[GGA-PBE] In2GaPAs2 [I-4m2]: bulk modulus = 55 GPa
[GGA-PBE] Nb3Ti3C4 [P3m1], in the Ti3V3C4 lattice: theoretical electronic band gap = 0.00 eV
[HSE06+D3(BJ)] ZnSnO2 [Pm], pressurized to 4 GPa (remark: doubtful: the step to a band edge, which was taken from another method's bands, may not hold here): theoretical electronic band gap = 0.24 eV
[GGA-PBEsol] spinel tin(IV) nitride [Fd-3m]: G_Hill = 98.35 GPa, Young's modulus (Voigt–Reuss–Hill average) = 248.9 GPa, elastic stiffness coefficient c11 = 263.6 GPa, elastic stiffness coefficient c12 = 133.2 GPa, elastic stiffness coefficient c44 = 129.6 GPa; vs observed: shear modulus = 64 GPa (γ, spinel, nanoindentation)